First-principles data

ordered Ge0.4Si0.6(100) surface (C2/m), 9.8 Å film, hydrogen-capped by DFT-PBEsol => distance between the film's outermost nuclei other than H 7.848 Å, shortest distance between two atoms other than H 2.347 Å
SnGe (F-43m), (110) surface, 4.4 Å film, hydrogen-capped by DFT-PBE => distance between the film's outermost nuclei other than H 2.125 Å, shortest distance between two atoms other than H 2.642 Å
ordered Sn0.25Si0.75(10-10) surface (P-3m1), 14.0 Å film, hydrogen-capped by DFT-PBE => distance between the film's outermost nuclei other than H 12.02 Å, shortest distance between two atoms other than H 2.371 Å
C(110) surface (Fd-3m), 7.5 Å film, hydrogen-capped by DFT-PBEsol => distance between the film's outermost nuclei other than H 6.240 Å, shortest distance between two atoms other than H 1.519 Å
α-Sn(111) surface, 7.5 Å film, hydrogen-capped by DFT-PBEsol => distance between the film's outermost nuclei other than H 4.581 Å, shortest distance between two atoms other than H 2.800 Å
zinc-blende SnC (F-43m), (110) surface, 5.4 Å film, hydrogen-capped by DFT-PBE => distance between the film's outermost nuclei other than H 3.572 Å, shortest distance between two atoms other than H 2.178 Å
Si5C (I-4m2), (100) surface, 5.4 Å film, hydrogen-capped by DFT-r2SCAN => distance between the film's outermost nuclei other than H 3.846 Å, shortest distance between two atoms other than H 1.901 Å
Ge1 Si1 Sn1(100) surface (Imm2), 8.2 Å film, hydrogen-capped by DFT-PBEsol => distance between the film's outermost nuclei other than H 6.442 Å, shortest distance between two atoms other than H 2.387 Å